Simulation summary

a two-atom system of uncharged H and C in free space (lowest electronic state found, head-on collision, by centre-of-mass energy) was studied in scalar-relativistic MP2 (remark: not checked against measurements), where its turning-point distance for a collision energy of 1 eV equals 0.747 Å, its turning-point distance for a collision energy of 3 eV equals 0.699 Å, its turning-point distance for a collision energy of 10 eV equals 0.595 Å, its turning-point distance for a collision energy of 30 eV equals 0.4562 Å, its turning-point distance for a collision energy of 100 eV equals 0.2849 Å and its turning-point distance for a collision energy of 300 eV equals 0.1495 Å.
Within optB88-vdW//r²SCAN+rVV10, the reaction [C4H9S]* + HfCl4 → Cl* + [C4H9S]HfCl3 at a full inhibitor layer of butanethiol (bound by BuSH + OH* → C4H9S* + H2O; 5.2 per nm²) on amorphous InGaZnO$_4$ with 6.9 OH/nm² (1.16 nm² cell) (remark: not checked against measurements; one patch of a glass that a learned potential made; the separated products may be too high; the slab has a lower form) is found to have an overall reaction energy, separated reactants to separated products of 0.54 eV.
Within HSE06 hybrid DFT, Ru at an interstitial site in rhombohedral antimony tritelluride (remark: a lower state may be missing; a charge may not be stable; a further charge may be stable; this method missed its lab check) is found to have a highest stable defect charge state of 1 e and a lowest stable charge state q of -2 e.
Within scalar-relativistic LDA, an isolated pair of neutral Ru and Lu atoms (lowest electronic state found, head-on collision, by centre-of-mass energy) (remark: not checked against measurements) is found to have a turning-point distance for a collision energy of 1000 eV of 0.704 Å and a turning-point distance for a collision energy of 3000 eV of 0.521 Å.
conversion of the ring species cyclo[C(CHCH)CCCHCHCH]* to cyclo[C(CHC)CCCHCHCH]* with release of H* onto Mo(321) was studied in optB88-vdW//rev-vdW-DF2 (remark: not checked against measurements), where its reaction energy at infinite separation of the adsorbed species equals -0.52 eV.
the gas-phase oxidative addition WCp2 + CH4 → WH(CH3)Cp2 was studied in ωB97X-D3(BJ), where its Δ‡S at 298 K and 1 bar (triplet path, vs. separated reactants) equals -135.2 J/(mol K) and its ZPE(TS) − ZPE(separated reactants) for the triplet channel equals -1.9 kJ mol⁻¹.
a slab model of the orthorhombic Pca21 HfO$_2$ (011) surface (free-standing, 8 cation layers) (polar axis c, with 4 H2O taken up on each face per 37 Å² cell) was studied in r²SCAN+rVV10 (remark: not checked against measurements), where its mean QTAIM charge of the cations in cation plane 1 from the surface at the positive end of the polarization equals 2.66 e, its mean QTAIM charge of the cations in cation plane 2 from the surface at the positive end of the polarization equals 2.66 e, its mean QTAIM charge of the cations in cation plane 3 from the surface at the positive end of the polarization equals 2.66 e, its mean QTAIM charge of the cations in cation plane 4 from the surface at the positive end of the polarization equals 2.66 e, its mean QTAIM charge of the cations in cation plane 5 from the surface at the positive end of the polarization equals 2.66 e and its mean QTAIM charge of the cations in cation plane 6 from the surface at the positive end of the polarization equals 2.66 e.
the gas-phase dissociative electron attachment e⁻ + C6HF5 → C6HF4 (SMILES Fc1[c]cc(F)c(F)c1F) + F⁻ (parent molecule: pentafluorobenzene) was studied in B2GP-PLYP-D3(BJ)//ωB97X-D3(BJ) (remark: not checked against measurements), where its thermodynamic threshold (T = 0 K) equals 1.93 eV.
Within TASK, Li2PdIn (F-43m) (remark: not checked against measurements) is found to have a specific Sharvin conductance, (001) plane of 0.841 ×10¹⁵ S/m², a specific Sharvin conductance, (110) plane of 0.801 ×10¹⁵ S/m², a specific Sharvin conductance, (111) plane of 0.824 ×10¹⁵ S/m² and a ⟨G/A⟩ in the ballistic limit, averaged over all plane normals of 0.821 ×10¹⁵ S/m².
Within one-shot HSE06 on r²SCAN+rVV10 orbitals and geometries, a free-standing (001)-oriented anatase TiO$_2$ film (I41/amd, 6 cation layers thick) (2×2 cell, with 3 HCl taken up on each face per 57 Å² cell) (remark: not checked against measurements) is found to have a surface energy (mean of both faces, relative to the crystal and free HCl at 0 K) of 0.1 J/m^2 and a reaction energy per HCl taken up by the bare film (negative if exothermic) of -1.204 eV.
a two-atom system of uncharged Be and Ru in free space (lowest electronic state found, relative to the separate atoms) was studied in scalar-relativistic ωB97M-V (remark: not checked against measurements), where its energy relative to the separated atoms at R = 0.9 Å equals 46.27 eV, its energy relative to the separated atoms at R = 1 Å equals 27.78 eV, its energy relative to the separated atoms at R = 1.1 Å equals 16.93 eV, its energy relative to the separated atoms at R = 1.2 Å equals 10.00 eV, its energy relative to the separated atoms at R = 1.3 Å equals 5.511 eV and its energy relative to the separated atoms at R = 1.4 Å equals 2.397 eV.
a two-atom system of uncharged Br and Kr in free space (lowest electronic state found, positive if the Kr end is positive) was studied in scalar-relativistic r²SCAN, where its dipole moment at a separation of 0.7 Å equals 0.67 D, its dipole moment at a separation of 0.8 Å equals 0.72 D, its dipole moment at a separation of 0.9 Å equals 0.77 D, its dipole moment at a separation of 1 Å equals 0.81 D, its dipole moment at a separation of 1.1 Å equals -0.05 D and its dipole moment at a separation of 1.2 Å equals 0.06 D.